crystal & system & functional & result \\
\hline
homogeneous gas-phase protolytic reaction between RhCl₂F and HF producing RhClF₂ and HCl & - & ωB97X-D3(BJ) & reacting Rh-Cl bond length in reactant 1 2.16 angstrom; Mayer's bond order for the reacting rhodium-chlorine bond in the first-listed reactant 1.14; Hirshfeld partial charge on the Rh atom of the first reactant 0.56 e; length of the hydrogen–fluorine bond that reacts in the second reactant 0.93 angstrom; BO_Mayer(H–F) of the reacting bond in reactant 2 0.97 \\
gas-phase protolysis Rh(EtCp)(chd) + HCl → Rh(chd)Cl + EtCpH & EtCpH: 1-ethylcyclopentadiene, chd: 1,3-cyclohexadiene & ωB97X-D3(BJ) & Rh-Cl distance (new bond, first product) 2.25 angstrom; Rh–Cl Mayer bond order in the first product (new bond) 0.84; q_Rh (Hirshfeld, product 1) 0.31 e; H-C distance (new bond, second product) 1.11 angstrom; second-product Mayer bond order for the newly created H–C bond 0.92 \\
reactant complex (RC) of the protolysis RhCl(CO)₂(g) + CH₃SH(g) → Rh(CH₃S)(CO)₂(g) + HCl(g) & spin-zero state & ωB97X-D3(BJ) & Rh–Cl distance (bond broken in the reaction) 2.33 angstrom; Mayer bond index of the Rh-Cl bond that the reaction cleaves 0.70; H–S distance (bond broken in the reaction) 1.35 angstrom; Mayer bond index of the H-S bond that the reaction cleaves 0.94; d(Rh–S) for the bond formed by the reaction 2.38 angstrom; Mayer bond order of the Rh–S bond formed in the reaction 0.56 \\